cubic rhodium dioxide (RhO2) in Fm-3m; MACE-MPA-0 (machine-learned potential); energy difference ΔE vs. the rutile-type polymorph: 285.7 meV atom⁻¹
Mg2SnSiO6 in R3; MACE-MPA-0 (machine-learned potential); VRH shear modulus G: 84.72 GPa; E_Hill: 214.9 GPa; stiffness matrix element C11: 322.9 GPa; stiffness matrix element C12: 125.0 GPa; stiffness matrix element C13: 66.64 GPa; stiffness matrix element C33: 253.7 GPa
monoclinic SnK2GeI6 in Pm; PET-MAD-S 1.6 (machine-learned potential); E_form: -1.1 eV atom⁻¹
ScAlN2 in P3m1; DFT (PBE); lowest zone-center optical phonon frequency (negative if imaginary): 202.9 cm^-1; orientationally averaged electronic relative permittivity ε_r,∞: 5.857; direction-averaged n(0): 2.420; birefringence Δn (n_e − n_o): -0.008
trigonal Al3B3N4As2 in P3m1; DFT (LDA) (remark: doubtful: it includes the strain energy of another functional's geometry); E_form: -0.2 eV atom⁻¹
orthorhombic ScBN2 in Pmn21; DFT (PBEsol); ρ: 4.036 g cm⁻³; mean nearest-neighbor separation: 1.650 angstrom; lattice parameter along the a axis: 2.906 angstrom; b lattice parameter: 5.418 angstrom; unit cell dimension c: 4.379 angstrom; average distance from the Sc site to its 4 nearest neighbors: 2.136 angstrom
rhombohedral Al5Sb4Bi in R3m; PBE0; calculated min. direct gap: 1.937 eV
monoclinic MoW3S4Se4 in Pm, uniaxial strain ∥ [010]: -0.75%; PBE+D3(BJ); volume per atom: 19 Å³/atom